An In atom (bonded to 6 O; 3.04 Å from the defect) at interstitial H (charge +1; as a hydroxyl; nearest metals Zn at 2.4 Å, Ga at 2.5 Å, Ga at 2.5 Å, In at 2.6 Å and In at 3.0 Å) in amorphous InGaZnO4 of low density (5.53 g/cm³) was studied in LAK on r2SCAN geometries (remark: such values missed their lab check, which had only other elements; a learned potential made the glass), where its C_Q(¹¹⁵In) equals 144 MHz.
An In atom (bonded to 5 O at 2.08 to 2.21 Å) in a-In–Ga–Zn–O with cation ratio In:Ga:Zn = 4:2:3 (defect-free, melt-quenched sample 5) was studied in HSE06 on r2SCAN geometries (remark: such values missed their lab check, which had only other elements; a learned potential made the glass), where its C_Q(¹¹⁵In) equals -217 MHz.
An In atom (bonded to 6 O at 2.10 to 2.50 Å) in amorphous In-Ga-Zn oxide (In:Ga:Zn = 1:4:1) (defect-free, quenched sample 1) was studied in r2SCAN (remark: such values missed their lab check, which had only other elements; a learned potential made the glass), where its C_Q(¹¹⁵In) equals -242 MHz and its asymmetry parameter of the nuclear quadrupole interaction equals 0.87.
An In atom (bonded to 5 O; to 6 O without the defect; 2.61 Å from the defect) at an O vacancy holding two H (charge +2; as one H on metal and a hydroxyl; the missing O was bonded to 4 In and 1 Zn; nearest metals Zn at 2.0 Å, In at 2.3 Å, In at 2.6 Å, In at 2.7 Å and In at 2.8 Å) in amorphous In-Zn oxide (In:Zn = 5:1) was studied in r2SCAN (remark: such values missed their lab check, which had only other elements; a learned potential made the glass), where its C_Q(¹¹⁵In) equals -214 MHz and its asymmetry parameter of the nuclear quadrupole interaction equals 0.23.
An In atom (bonded to 5 O; to 6 O without the defect; 2.33 Å from the defect) at an O vacancy (charge +2; the missing O was bonded to 2 In, 1 Ga and 1 Zn; nearest metals In at 2.3 Å, In at 2.3 Å, Zn at 2.5 Å, Ga at 2.9 Å and In at 3.3 Å) in a-In–Ga–Zn–O with cation ratio In:Ga:Zn = 5:1:3 was studied in LAK on r2SCAN geometries (remark: such values missed their lab check, which had only other elements; a learned potential made the glass; the structure isn't a minimum in HSE06; includes a lasting rearrangement of the glass), where its C_Q(¹¹⁵In) equals 214 MHz.
An In atom (neighbours O at 2.10, 2.12, 2.13, 2.31 and 2.41 Å; H at 1.82 Å; nearest metal Zn at 3.11 Å; 1.82 Å from the defect) at interstitial H (charge -1; as H on metal; nearest metals In at 1.8 Å, In at 2.0 Å, In at 2.9 Å, In at 2.9 Å and In at 3.0 Å) in amorphous In-Zn oxide (In:Zn = 1:1) was studied in HSE06 on r2SCAN geometries (remark: such values missed their lab check, which had only other elements; a learned potential made the glass; usually not the lowest form at this charge), where its C_Q(¹¹⁵In) equals 342 MHz and its asymmetry parameter of the nuclear quadrupole interaction equals 0.53.
Within LAK on r2SCAN geometries, an In atom (bonded to 7 O at 2.17 to 2.45 Å) in a-In–Ga–Zn–O with cation ratio In:Ga:Zn = 10:1:1 (defect-free, melt-quenched sample 2) (remark: such values missed their lab check, which had only other elements; a learned potential made the glass) is found to have a C_Q(¹¹⁵In) of 201 MHz.
Within r2SCAN with semicore states, an In atom (bonded to 6 O at 2.06 to 2.53 Å) in a-In–Ga–Zn–O with cation ratio In:Ga:Zn = 4:1:1 (defect-free, melt-quenched sample 1) (remark: such values missed their lab check, which had only other elements; a learned potential made the glass) is found to have a C_Q(¹¹⁵In) of -144 MHz.
An In atom (bonded to 6 O; 3.61 Å from the defect) at interstitial H (charge +1; as a hydroxyl; nearest metals In at 2.6 Å, Zn at 2.6 Å, In at 2.7 Å, In at 3.1 Å and In at 3.2 Å) in amorphous In-Zn-O with In:Zn = 2:1 was studied in LAK on r2SCAN geometries (remark: such values missed their lab check, which had only other elements; a learned potential made the glass; includes a lasting rearrangement of the glass), where its C_Q(¹¹⁵In) equals 147 MHz.
Within HSE06 on r2SCAN geometries, an In atom (bonded to 5 O; to 6 O without the defect; 3.30 Å from the defect) at interstitial H (charge +1; as a hydroxyl; nearest metals Ga at 2.3 Å, Ga at 2.5 Å, In at 2.7 Å, In at 3.1 Å and In at 3.3 Å) in amorphous In-Ga-O with In:Ga = 2:1 (remark: such values missed their lab check, which had only other elements; a learned potential made the glass; includes a lasting rearrangement of the glass) is found to have a C_Q(¹¹⁵In) of 239 MHz.
An In atom (bonded to 5 O; 3.03 Å from the defect) at interstitial H (charge -1; as H on metal; nearest metals Zn at 1.7 Å, Ga at 1.9 Å, Zn at 2.6 Å, Ga at 2.9 Å and In at 3.0 Å) in amorphous In-Ga-Zn oxide (In:Ga:Zn = 1:2:1) was studied in LAK on r2SCAN geometries (remark: such values missed their lab check, which had only other elements; a learned potential made the glass; usually not the lowest form at this charge; includes a lasting rearrangement of the glass), where its C_Q(¹¹⁵In) equals -276 MHz.
Within r2SCAN, an In atom (bonded to 5 O; 3.98 Å from the defect) at an O vacancy holding one H (charge +1; as H on metal; the missing O was bonded to 3 In and 1 Zn; nearest metals Zn at 1.9 Å, In at 2.1 Å, In at 2.5 Å, In at 2.6 Å and Zn at 3.5 Å) in a-In–Ga–Zn–O with cation ratio In:Ga:Zn = 2:1:1 (remark: such values missed their lab check, which had only other elements; a learned potential made the glass) is found to have a C_Q(¹¹⁵In) of -168 MHz and an asymmetry parameter of the nuclear quadrupole interaction of 0.60.
Within HSE06 on r2SCAN geometries, an In atom (bonded to 6 O; 3.51 Å from the defect) at an O vacancy holding two H (charge 0; as two H on metals; the missing O was bonded to 4 In; nearest metals In at 1.9 Å, In at 2.2 Å, In at 2.4 Å, In at 2.4 Å and Ga at 3.4 Å) in amorphous In-Ga-Zn oxide (In:Ga:Zn = 3:1:2) (remark: such values missed their lab check, which had only other elements; a learned potential made the glass) is found to have a C_Q(¹¹⁵In) of -261 MHz.
An In atom (bonded to 6 O; 3.98 Å from the defect) at an O vacancy (charge 0; the missing O was bonded to 3 In; nearest metals In at 1.9 Å, In at 2.4 Å, In at 3.1 Å, In at 3.7 Å and In at 3.8 Å) in non-crystalline In₂O₃ was studied in r2SCAN (remark: such values missed their lab check, which had only other elements; a learned potential made the glass; the structure isn't a minimum in HSE06; it may ionize in a larger cell; includes a lasting rearrangement of the glass), where its C_Q(¹¹⁵In) equals -157 MHz and its asymmetry parameter of the nuclear quadrupole interaction equals 0.74.
An In atom (bonded to 6 O; to 5 O without the defect; 3.87 Å from the defect) at interstitial H (charge -1; as H on metal; nearest metals Zn at 1.6 Å, In at 2.1 Å, Zn at 2.5 Å, Ga at 2.5 Å and Zn at 3.2 Å) in a-In–Ga–Zn–O with cation ratio In:Ga:Zn = 2:1:2 was studied in r2SCAN (remark: such values missed their lab check, which had only other elements; a learned potential made the glass; usually not the lowest form at this charge; includes a lasting rearrangement of the glass), where its C_Q(¹¹⁵In) equals 163 MHz and its asymmetry parameter of the nuclear quadrupole interaction equals 0.66.
Within r2SCAN, an In atom (bonded to 6 O at 2.12 to 2.55 Å) in amorphous In-Ga oxide (In:Ga = 1:1) (defect-free, quenched sample 1) (remark: such values missed their lab check, which had only other elements; a learned potential made the glass) is found to have a C_Q(¹¹⁵In) of -200 MHz and an asymmetry parameter of the nuclear quadrupole interaction of 0.34.
An In atom (bonded to 6 O; 2.56 Å from the defect) at an O vacancy holding two H (charge +2; as one H on metal and a hydroxyl; the missing O was bonded to 1 In and 3 Zn; nearest metals Zn at 2.0 Å, Zn at 2.3 Å, Zn at 2.4 Å, In at 2.4 Å and Zn at 3.2 Å) in amorphous In-Zn-O with In:Zn = 1:3 was studied in LAK on r2SCAN geometries (remark: such values missed their lab check, which had only other elements; a learned potential made the glass), where its C_Q(¹¹⁵In) equals -229 MHz.
An In atom (bonded to 5 O; 3.67 Å from the defect) at an O vacancy (charge +2; the missing O was bonded to 2 In and 1 Zn; nearest metals In at 2.6 Å, In at 2.6 Å, Zn at 2.9 Å, Ga at 3.1 Å and In at 3.5 Å) in amorphous In-Ga-Zn oxide (In:Ga:Zn = 3:1:1) was studied in HSE06 on r2SCAN geometries (remark: such values missed their lab check, which had only other elements; a learned potential made the glass; includes a lasting rearrangement of the glass), where its C_Q(¹¹⁵In) equals 328 MHz.
Within LAK on r2SCAN geometries, an In atom (bonded to 6 O; 3.44 Å from the defect) at interstitial H (charge +1; as a hydroxyl; nearest metals Ga at 2.3 Å, Zn at 2.7 Å, In at 2.7 Å, Ga at 2.9 Å and In at 2.9 Å) in a-In–Ga–Zn–O with cation ratio In:Ga:Zn = 1:3:2 (remark: such values missed their lab check, which had only other elements; a learned potential made the glass) is found to have a C_Q(¹¹⁵In) of 123 MHz.
Within r2SCAN, an In atom (bonded to 6 O at 2.09 to 2.32 Å) in a-In–Ga–Zn–O with cation ratio In:Ga:Zn = 2:2:1 (defect-free, melt-quenched sample 5) (remark: such values missed their lab check, which had only other elements; a learned potential made the glass; the sign means little, as η is near 1) is found to have a C_Q(¹¹⁵In) of 138 MHz and an asymmetry parameter of the nuclear quadrupole interaction of 0.91.